monoclinic KO₃Cl, [100], [010] shear strain component = +0.75% by DFT (PBEsol) => strain energy per atom 0.044 meV per atom, τ 0.111 GPa
tetragonal SrSc₂Si₂ [P4mm] by TASK => computed bandgap 0.90 eV
In4Te2SeS [P3m1], -2% biaxial strain in the (0001) plane by DFT-LDA => volume per atom 29.8 Å³ per atom
T1-phase NaNbO₃ [Cmcm], -1.5% (001) biaxial strain by DFT (PBEsol) => cell length a 7.605 Å, b-axis length 7.689 Å, c 7.869 Å, ρ_calc 4.732 g/cm³, average nearest-neighbor distance 2.057 Å, minimum first-shell coordination distance d_min of Nb 1.964 Å [measured: unstrained NaNbO3 (lueshite, Pbcm): density = 4.44 g/cm³]